DFT results

r2SCAN+rVV10 run on hydrogen-terminated silicon (100)-(2×1) with one hydrogen atom at each end of every dimer, gain peak (mostly the antisymmetric C-H stretch of CH3 bonded to O) in the infrared difference spectrum (after less before, reacting groups only, field normal to the surface, 20 cm-1 line width) of the step Si-H* + Hf(OMe)4 → Si-Hf(OMe)3* + MeOH, in-plane cell area of 1.2 nm² (remark: not checked against measurements; the product may have lower forms) finished: IR band strength gained per cell, quoted for a single line with the same peak height = 53 km/mol
r2SCAN+rVV10 run on hydroxyl-terminated α-Al2O3(0001) (15.3 μ-OH/nm²), gain peak (mostly the O-H stretch of weakly hydrogen-bonded OH bonded to two Al; the highest in wavenumber of 3 such) in the infrared difference spectrum (after less before, reacting groups only, field normal to the surface, 20 cm-1 line width) of the step Ru(dmbd)(CO)3 → Ru(dmbd)(CO)2* + CO (dmbd = 2,3-dimethylbutadiene), in-plane cell area of 1.4 nm² (remark: not checked against measurements; the product may have lower forms) finished: IR band strength gained per cell, quoted for a single line with the same peak height = 29 km/mol
r2SCAN+rVV10 run on (10-10) surface of AlN with one NH2 group bonded to each outermost aluminum and one hydrogen atom to each outermost nitrogen, gain peak (mostly the symmetric C-H stretch of CH3 bonded to Si) in the infrared difference spectrum (after less before, reacting groups only, field normal to the surface, 20 cm-1 line width) of the step N-H* + SiMe3(NMe2) → N-SiMe3* + HNMe2, in-plane cell area of 0.9 nm² (remark: not checked against measurements; the product may have lower forms) finished: IR band strength gained per cell, quoted for a single line with the same peak height = 2.9 km/mol
r2SCAN+rVV10 run on (101)-oriented alpha-cristobalite SiO2 with 4.9 Q3 Si-OH surface sites per nm², gain peak (mostly the antisymmetric deformation of CH3 bonded to C) in the infrared difference spectrum (after less before, reacting groups only, field normal to the surface, 20 cm-1 line width) of the step O-H* + SiMe3(OEt) → O-SiMe2(OEt)* + CH4, in-plane cell area of 1.6 nm² (remark: not checked against measurements; the product may have lower forms) finished: IR band strength gained per cell, quoted for a single line with the same peak height = 2.5 km/mol
r2SCAN+rVV10 run on adsorbate-free Ge(100) with tilted dimers in a p(2×2) arrangement, gain peak (mostly the N-C stretch of CH3 bonded to N) in the infrared difference spectrum (after less before, reacting groups only, field normal to the surface, 20 cm-1 line width) of the step Hf(NEtMe)4 → Hf(NEtMe)3* + NEtMe*, in-plane cell area of 1.3 nm² (remark: not checked against measurements; the product may have lower forms) finished: IR band strength gained per cell, quoted for a single line with the same peak height = 14 km/mol
r2SCAN+rVV10 run on Si0.5Ge0.5(100) with OH at each dimer's Si site and H at its Ge site, arranged on alternate sides of the dimer row, gain peak (mostly the antisymmetric deformation of CH3 bonded to Si) in the infrared difference spectrum (after less before, reacting groups only, field normal to the surface, 20 cm-1 line width) of the step O-H* + SiMe3(NMe2) → O-SiMe3* + HNMe2, in-plane cell area of 1.2 nm² (remark: not checked against measurements; one random arrangement of the alloy; the product may have lower forms) finished: IR band strength gained per cell, quoted for a single line with the same peak height = 8.9 km/mol
r2SCAN+rVV10 run on Ru(0001) covered by a quarter monolayer of hcp-hollow O in a (2×2) structure, gain peak (mostly the rock of CH3 bonded to C) in the infrared difference spectrum (after less before, reacting groups only, field normal to the surface, 20 cm-1 line width) of the step ZnEt2 → ZnEt* + Et*, in-plane cell area of 1.0 nm² (remark: not checked against measurements; the product may have lower forms) finished: IR band strength gained per cell, quoted for a single line with the same peak height = 27 km/mol